Simulation summary

| Compound | Symmetry | Method | V/N [Å³ per atom] |
|---|---|---|---|
| CsNaTiO3 | Cmcm | r2SCAN+rVV10 | 15 |